| formula | symmetry | system | method | result |
|---|---|---|---|---|
| La3Lu3Bi2O6 | Cm | - | GGA-PBEsol | computed VBM–CBM gap 0.2 eV |
| SrO$_3$ | Aea2 | under +3% shear between [100] and [010] | r²SCAN | average distance from each atom to its closest neighbor 1.715 Å; shortest O–neighbor distance in the first coordination shell 1.449 Å; maximum first-shell O–neighbour separation r$_{max}$ 1.451 Å |